First-principles data

Formula & Symmetry & System & Theory & Remark & Result \\
\hline
Au$_{3}$NbTe$_{4}$ & P$\bar{4}$2m & - & DFT (PBEsol) & - & formation energy from the elements -0.04 eV atom⁻¹ \\
VCu$_{2}$ & Cmcm & - & RPA@r²SCAN & - & formation energy from the elements 0.15 eV atom⁻¹ \\
AuCuFe$_{2}$O$_{4}$ & P$\bar{6}$m2 & +2.4% biaxial strain in the (0001) plane, other dimensions held & PBEsol+DMFT & - & largest long-lived d-shell local moment in the paramagnetic state 4.764 μ_B; largest instantaneous d-electron local moment 4.787 μ_B \\
NaInSe$_{2}$ & I$\bar{4}$2d & on the lattice of NaInS2 & HSE06 hybrid DFT & - & calculated band gap 2.76 eV \\
Sn3Ge6C & R3m & - & EV93 & - & electronic density of states near the Fermi level (within about 0.2 eV) 0.229 states/eV per atom \\
Ba$_{2}$OsCoO$_{6}$ & Fm$\bar{3}$m & - & TM & not the ground state & formation energy from the elements -1.93 eV atom⁻¹ \\
Ba$_{3}$SrNi$_{4}$O$_{8}$ & Imm2 & +0.5% uniaxial strain along [001] & r2SCAN meta-GGA & - & longest O–X distance (X = first-shell neighbor) 1.889 Å; mean transverse normal strain -0.167 % \\
KRb5Cu2Br4 & C2/m & - & DFT-LDA & doubtful & harmonic average of the effective mass of holes over crystal directions 1.955 mₑ \\